First-principles data

| crystal | symmetry | theory | result |
|---|---|---|---|
| Sc4PdGa2Al | R-3m, rhombohedral | DFT (r2SCAN) | unscreened Drude ħω_p 3.41 eV; lowest bare plasma energy over all polarisations 3.29 eV; lowest-energy plasmon 13.56 eV; α_s (opaque sample) 47 %; luminous transmittance T_lum for a 10 nm thin film 27 %; spectral extent of optical hyperbolicity 0.00 eV |
| Ni8AlSi2 | Immm | DFT (r2SCAN) | unscreened Drude ħω_p 3.68 eV; lowest bare plasma energy over all polarisations 3.07 eV; lowest-energy plasmon 18.86 eV; plasmonic figure of merit −ε′/ε″ at 633 nm 0.63; α_s (opaque sample) 35 %; luminous transmittance T_lum for a 10 nm thin film 28 % |